Crystal & Case & Method & Remark & Quadrupole coupling C_Q of ⁷¹Ga [MHz] & Field-gradient asymmetry η \\
\hline
amorphous InGaZnO4 & Ga atom (bonded to 4 O; 2.93 Å from the defect) at an O vacancy holding two H (charge 0; as two H on metals; the missing O was bonded to 2 In and 1 Ga; nearest metals In at 2.0 Å, Ga at 2.0 Å, In at 2.9 Å, Ga at 3.6 Å and Ga at 3.9 Å) & r2SCAN & such values missed their lab check; a learned potential made the glass; includes a lasting rearrangement of the glass & -10.0 & 0.62 \\